First-principles data

Task: estimate the r2SCAN with the gap of HSE06, with independent particles result for CuMgInTe3 (Cm).
Answer: imaginary part of the film's refractive index at 248 nm 1.82 and real part of the film's complex refractive index at 248 nm 2.61

Task: estimate the harmonic phonons in HSE06 (as a correction to r2SCAN's) result for BeGa2O4 (R-3).
Answer: average phonon frequency (HSE06) 456.6 cm-1, zero-point vibrational energy calculated with HSE06 84.9 meV/atom, HSE06-calculated lowest vibrational frequency among modes that double the unit cell (negative for an unstable mode) 56 cm-1 and highest phonon wavenumber from the HSE06 hybrid functional 895 cm-1

Task: estimate the r2SCAN+rVV10 result for PbY2O2 (I4/mmm).
Answer: shear elastic modulus 36 GPa and modulus of elasticity in tension 91 GPa

Task: estimate the r2SCAN+rVV10 result for a (11-20)-oriented PbGeS2 surface (R3m).
Answer: surface energy γ 0.4 J m-2

Q: What does r2SCAN meta-GGA give for a (111)-oriented Ca3Pd2Ga2 surface (Pbcm)?
A: The surface energy γ is 0.9 J m-2.

Q: What does r2SCAN meta-GGA give for Ca4ZrN4 (P-1)?
A: The mean atomic volume is 17 Å3/atom.

Q: What does r2SCAN, from the optical spectrum give for KZr5S8 (C2/m)?
A: The ħω_p (Drude) is 1.44 eV.

Task: estimate the HSE06+D3 result for stannite CuZn2InS4 (I-42m).
Answer: theoretical lowest direct bandgap 2.20 eV, D_calc 4.55 g/cc and formation energy ΔE_cp relative to the most competing phases 3 meV/atom